Calculated properties

At the r2SCAN+U level, Ni5SiO7 in C2/m shows a shear modulus of 98 GPa and a Young's modulus of 252 GPa.